DFT results

Calculations on Sn2Te5 [C2/m] with HSE06 with spin-orbit coupling yield a narrowing of HSE06's band gap by spin-orbit coupling of 0.00 eV.
With HSE06 with spin-orbit coupling, we obtain for RbAg5Se3 [P4/nbm] a narrowing of HSE06's band gap by spin-orbit coupling of 0.00 eV.
Calculations on tsumoite (BiTe) with HSE06 with spin-orbit coupling yield a narrowing of HSE06's band gap by spin-orbit coupling of 0.00 eV.
With HSE06 with spin-orbit coupling, we obtain for Bi2O2Te [I4/mmm] a narrowing of HSE06's band gap by spin-orbit coupling of 0.26 eV.
With HSE06 with spin-orbit coupling, we obtain for YPtBi [F-43m] a narrowing of HSE06's band gap by spin-orbit coupling of 0.00 eV.
With HSE06 with spin-orbit coupling, we obtain for Sr3B2N4 [Pm-3m] a narrowing of HSE06's band gap by spin-orbit coupling of 0.01 eV.
Calculations on Sn3Bi2Sb6 [R-3m] with HSE06 with spin-orbit coupling yield a narrowing of HSE06's band gap by spin-orbit coupling of 0.00 eV.